CoNiGaGe (P21) / DFT (r2SCAN) / formation energy from the elements -0.21 eV/atom